DFT results

hexagonal Sr3Sc4Zn10 (space group P-6m2) by r2SCAN+rVV10 (remark: the magnetic order is undecided) -> largest atomic moment 0.05 μB, magnetisation 0.02 T, size of the spin polarisation at Fermi level 7 %
1T-VS2 by r2SCAN+rVV10 (remark: the magnetic order is undecided) -> largest atomic moment 1.04 μB, magnetisation 0.22 T, lead of parallel spins over the best other order 3 meV per magnetic atom
hexagonal Co2Ni3Sb (space group P6_3/m) by r2SCAN meta-GGA -> largest atomic moment 2.06 μB, magnetisation 0.74 T, size of the spin polarisation at Fermi level 51 %, lead of parallel spins over the best other order 60 meV per magnetic atom
Ti8Co15Si8 (space group F-43m) by r2SCAN meta-GGA -> largest atomic moment 1.20 μB, magnetisation 0.41 T, size of the spin polarisation at Fermi level 100 %, lead of parallel spins over the best other order 60 meV per magnetic atom
LiAl2V3O8 (space group R-3m) by r2SCAN meta-GGA -> largest atomic moment 1.46 μB, magnetisation 0.00 T, lead of parallel spins over the best other order -114 meV per magnetic atom
orthorhombic Ge2MoO6 (space group Pbcn) by r2SCAN+U -> largest atomic moment 1.08 μB, magnetisation 0.00 T, lead of parallel spins over the best other order -118 meV per magnetic atom
CoOs2Au2Al4 (space group I4mm) by r2SCAN meta-GGA (remark: the magnetic order is undecided) -> largest atomic moment 0.78 μB, magnetisation 0.04 T, size of the spin polarisation at Fermi level 9 %, lead of parallel spins over the best other order 0.0 meV per magnetic atom
monoclinic SrMnO4 (space group P2_1/c) by r2SCAN meta-GGA (remark: the magnetic order is undecided) -> largest atomic moment 0.77 μB, magnetisation 0.14 T, size of the spin polarisation at Fermi level 100 %, lead of parallel spins over the best other order 2 meV per magnetic atom
tetragonal CeOsSi (space group P4/nmm) by r2SCAN meta-GGA (remark: the magnetic order is undecided) -> largest atomic moment 0.81 μB, magnetisation 0.00 T, size of the spin polarisation at Fermi level 0.00 %, lead of parallel spins over the best other order -2 meV per magnetic atom
orthorhombic Sc2FeRu2Al (space group Cmcm) by r2SCAN meta-GGA -> largest atomic moment 2.58 μB, magnetisation 0.33 T, size of the spin polarisation at Fermi level 5 %, lead of parallel spins over the best other order 20 meV per magnetic atom
orthorhombic Zn2Ni11O13 (space group Immm) by HSE06 hybrid DFT -> largest atomic moment 1.69 μB, magnetisation 0.00 T, lead of parallel spins over the best other order -93 meV per magnetic atom
trigonal Mn2Fe(CN)6 (space group P-31m) by r2SCAN meta-GGA -> largest atomic moment 4.22 μB, magnetisation 0.00 T, lead of parallel spins over the best other order -9 meV per magnetic atom
orthorhombic Sc5Pt2In4 (space group Pbam) by r2SCAN meta-GGA (remark: the magnetic order is undecided) -> largest atomic moment 0.22 μB, magnetisation 0.02 T, size of the spin polarisation at Fermi level 5 %, lead of parallel spins over the best other order 0.0 meV per magnetic atom
MnFe3GeAs3 (space group Pm) by r2SCAN meta-GGA -> largest atomic moment 3.13 μB, magnetisation 0.00 T, size of the spin polarisation at Fermi level 0.00 %, lead of parallel spins over the best other order -40 meV per magnetic atom
trigonal NiPt2Be3 (space group P-3m1) by r2SCAN meta-GGA -> largest atomic moment 0.23 μB, magnetisation 0.06 T, size of the spin polarisation at Fermi level 35 %, lead of parallel spins over the best other order 5 meV per magnetic atom
Co2NbGe (space group Fm-3m) by r2SCAN meta-GGA -> largest atomic moment 1.42 μB, magnetisation 0.66 T, size of the spin polarisation at Fermi level 85 %, lead of parallel spins over the best other order 35 meV per magnetic atom
Mg4MnO4N (space group I4/mmm) by r2SCAN+rVV10 -> largest atomic moment 3.41 μB, magnetisation 0.00 T, size of the spin polarisation at Fermi level 0.00 %, lead of parallel spins over the best other order -124 meV per magnetic atom
tetragonal Ca7CuW8O32 (space group P-4) by r2SCAN+U+rVV10 (remark: the magnetic order is undecided) -> largest atomic moment 0.73 μB, magnetisation 0.02 T, lead of parallel spins over the best other order 0.0 meV per magnetic atom
trigonal CaLa2Al3O9 (space group P-3c1) by r2SCAN meta-GGA (remark: the magnetic order is undecided) -> largest atomic moment 0.12 μB, magnetisation 0.07 T, size of the spin polarisation at Fermi level 64 %, lead of parallel spins over the best other order 1 meV per magnetic atom
tetragonal LaRhAsO (space group P4/nmm) by r2SCAN meta-GGA (remark: the magnetic order is undecided) -> largest atomic moment 0.24 μB, magnetisation 0.05 T, size of the spin polarisation at Fermi level 39 %, lead of parallel spins over the best other order 0.0 meV per magnetic atom
monoclinic ZnMn2O3 (space group C2/m) by r2SCAN meta-GGA -> largest atomic moment 4.19 μB, magnetisation 0.00 T, lead of parallel spins over the best other order -77 meV per magnetic atom
tetragonal TlCu2O4 (space group I4_1/a) by r2SCAN+U+rVV10 -> largest atomic moment 0.62 μB, magnetisation 0.00 T
orthorhombic Ge7V3O20 (space group Cmmm) by r2SCAN+U (remark: the magnetic order is undecided) -> largest atomic moment 0.83 μB, magnetisation 0.12 T, lead of parallel spins over the best other order 0.0 meV per magnetic atom
Mn2Fe5AuN7 (space group R3m) by r2SCAN meta-GGA -> largest atomic moment 3.14 μB, magnetisation 0.00 T, size of the spin polarisation at Fermi level 0.00 %, lead of parallel spins over the best other order -455 meV per magnetic atom
monoclinic Ag3AuRu2(SO4)6 (space group C2/m) by r2SCAN meta-GGA (remark: the magnetic order is undecided) -> largest atomic moment 0.86 μB, magnetisation 0.10 T, size of the spin polarisation at Fermi level 100 %, lead of parallel spins over the best other order -1 meV per magnetic atom
triclinic MgAl8V3O16 (space group P1) by r2SCAN+U -> largest atomic moment 2.14 μB, magnetisation 0.00 T, lead of parallel spins over the best other order -172 meV per magnetic atom
trigonal UZr2C3 (space group P-3m1) by r2SCAN meta-GGA -> largest atomic moment 0.93 μB, magnetisation 0.00 T, size of the spin polarisation at Fermi level 0.00 %, lead of parallel spins over the best other order -15 meV per magnetic atom
orthorhombic BaY4Ga5 (space group Pmma) by r2SCAN+rVV10 (remark: the magnetic order is undecided) -> largest atomic moment 0.10 μB, magnetisation 0.03 T, size of the spin polarisation at Fermi level 29 %
NiRuTe4 (space group P21/c) by r2SCAN+rVV10 -> largest atomic moment 0.97 μB, magnetisation 0.00 T, size of the spin polarisation at Fermi level 0.00 %, lead of parallel spins over the best other order -60 meV per magnetic atom
Ba7W5O21 (space group P-3m1) by r2SCAN+rVV10 -> largest atomic moment 0.48 μB, magnetisation 0.00 T, size of the spin polarisation at Fermi level 0.00 %, lead of parallel spins over the best other order -12 meV per magnetic atom
monoclinic GdO(OH) (space group P2_1/m) by r2SCAN meta-GGA -> largest atomic moment 6.86 μB, magnetisation 0.00 T, lead of parallel spins over the best other order -5 meV per magnetic atom
orthorhombic Ta2Co5Ni (space group Amm2) by r2SCAN meta-GGA -> largest atomic moment 0.90 μB, magnetisation 0.35 T, size of the spin polarisation at Fermi level 62 %, lead of parallel spins over the best other order 7.8 meV per magnetic atom